DFT results

When Ta2HfSi2 [P4/mbm] is calculated with PBEsol, the C33 is 323.9 GPa, the C44 is 140.4 GPa, the Poisson's ratio (Voigt–Reuss–Hill average) is 0.234, the polycrystalline longitudinal elastic wave velocity v_l is 5.492 km s⁻¹, the polycrystalline shear wave velocity is 3.237 km s⁻¹ and the Debye characteristic temperature from elastic data is 423.6 K.